DFT results

magnesium-doped Hf0.5Zr0.5O2, monoclinic P21/c polymorph, 3.12% cation-site substitution, 1.56% of O sites vacant as compensation (σ = 0, single SQS configuration, Zr16Hf15MgO63) was studied in HSE06 (remark: not checked against measurements), where its computed band-gap energy (counting any defect levels) equals 5.45 eV.